* MnScAsO in #129: hybrid DFT (HSE06) D(E) averaged from about 0.4 eV below to about 0.4 eV above EF 0.265 states/eV per atom, degree of spin polarisation around EF 23.97 %, maximum atom-resolved spin moment 3.625 μ_B
* Ni8Pt in #139: DFT (r2SCAN) (remark: without LO-TO splitting) highest optical phonon frequency at Γ 278 cm-1
* (100)-oriented InPd surface in #12, 17.7 Å thick film: DFT (r2SCAN) D(E) averaged from about 0.2 eV below to about 0.2 eV above EF 0.432 states/eV per atom
* NbVO5 in P21/m, (010) surface, 7.4 Å film: r2SCAN+D3(BJ) calculated energy band gap 2.11 eV
* Cd8S2Se5Te in #8, V_Se⁰ center (site 2 of 5), cell size N_atoms = 32: DFT-LDA calculated largest Eg near the Fermi energy 0.612 eV, calculated HOMO-LUMO gap 0.612 eV
* AgCs3F4 in #71: r2SCAN+rVV10 electron effective mass m* 0.65 m₀
* CuTiHf, film, in (110) orientation,, with a thickness of about 11 Å: DFT (r2SCAN) calculated energy band gap 0.00 eV
* TiVN in P3m1, (11-20) surface, 5.8 Å film: PET-OMat-S (machine-learned potential) E_surf 2.71 J/m²